Simulation summary

Within r2SCAN+D4, the point defect Sb_Te (site 3 of 7) in Cd3 Te7 Zn4 (P1) (1 out of 14) (remark: doubtful: it includes the strain energy of another functional's geometry) is found to have a substitutional energy of 1.66 eV.

Within DFT (r2SCAN), the neutral point defect V_Ge (site 8 of 8) in Ge8 Si1 Sn7 (Cm) (supercell of 48 atoms) is found to have a maximum atomic displacement in the host lattice of 2.183 Å.